Compound & Symmetry & Theory & Remark & Result \\
\hline
tetragonal Pd9MgY2 & P4/mmm, no. 123 & r²SCAN & metallic, and in good metals electrons carry most of the heat & bulk modulus divided by modulus of rigidity 2.93; longitudinal wave speed cL 4.55 km/s; shear sound velocity 2.20 km/s; Debye velocity 2.48 km/s; θD 289 K; minimum phonon thermal conductivity 0.77 W/(m·K) \\
Ce6CrSi2S14 & P1 & r²SCAN & - & hole eff. mass (25° from a) 6.5 mₑ; mh* (13° from b) 8.7 mₑ; hole effective mass at 19° from [101] 15 mₑ \\